Simulation summary

transition-state theory on rev-vdW-DF2//r2SCAN+rVV10 gives pentakis(dimethylamido)tantalum adsorbed on a full inhibitor layer of bis(dimethylamino)dimethylsilane (bound by SiMe2(NMe2)2 + H* → SiC4H12N* + C2H7N; 0.7 per nm²) on amorphous SiO2 with a methylated surface, used as a model of SiOCH, having 2.8 Si-CH3 and 1.4 OH per square nanometer (surface cell area 1.45 nm², p = 10 Pa) (remark: not checked against measurements; one patch of a glass that a learned potential made; the slab may have a lower form; with estimated vibrations) a log10 of the equilibrium fractional coverage by the intact molecule, ignoring reactions (250 °C) of -10.3. transition-state theory on optB88-vdW//r2SCAN+rVV10 gives RuO4 adsorbed on a full inhibitor layer of acetylacetone (enol) (bound by Hacac → C5H7O2* + ½ H2; 2.5 per nm²), less one molecule per cell, on clean Ru(0001) surface (surface cell area 1.57 nm², p = 10 Pa) (remark: not checked against measurements; with estimated vibrations) a log10 of the equilibrium fractional coverage by the intact molecule, ignoring reactions (250 °C) of 0.0. transition-state theory on r2SCAN+rVV10 gives tetrakis(ethylmethylamido)hafnium adsorbed on a full inhibitor layer of acetylacetone (enol) (bound by Hacac + OH* → C5H7O2* + H2O; 3.3 per nm²) on amorphous HfO2 with 6.7 OH per nm² (1.19 nm² cell, gas at 10 Pa) (remark: not checked against measurements; crowded by its periodic images; one patch of a glass that a learned potential made; with estimated vibrations) a log10 of the equilibrium fractional coverage by the intact molecule, ignoring reactions (250 °C) of -10.2. transition-state theory on r2SCAN+rVV10 predicts that bis(tert-butylimido)bis(dimethylamido)molybdenum adsorbed on a full inhibitor layer of bis(dimethylamino)dimethylsilane (bound by SiMe2(NMe2)2 + H* → SiC4H12N* + C2H7N; 1.8 per nm²) on OH-terminated amorphous Al2O3 (7.2 OH nm⁻²) (surface cell area 1.11 nm², p = 10 Pa) (remark: not checked against measurements; crowded by its periodic images; one patch of a glass that a learned potential made; the slab has a lower form; with estimated vibrations) has a log10 of the equilibrium fractional coverage by the intact molecule, ignoring reactions (250 °C) of -10.0. transition-state theory on HSE06-D3(BJ)//r2SCAN+rVV10 gives tricarbonyl(trimethylenemethane)ruthenium adsorbed on amorphous Si3N4 with 4.3 F and 4.3 NH per nm² (1.16 nm² cell, gas at 10 Pa) (remark: not checked against measurements; one patch of a glass that a learned potential made; the slab has a lower form) a log10 of the equilibrium fractional coverage by the intact molecule, ignoring reactions (250 °C) of -6.6. transition-state theory on r2SCAN+rVV10 gives tricarbonyl(trimethylenemethane)ruthenium adsorbed on a full inhibitor layer of pyridine (bound by pyridine → C5H4N* + ½ H2; 4.7 per nm²), less one molecule per cell, on clean W(110) surface (surface cell area 1.48 nm², p = 10 Pa) (remark: not checked against measurements; with estimated vibrations) a log10 of the equilibrium fractional coverage by the intact molecule, ignoring reactions (250 °C) of -6.3.